DFT-r2SCAN gives ordered Fe2As0.5P0.5 (Imma) (remark: not the ground state) a magnetic moment per atom of 1.13 Bohr magnetons per atom.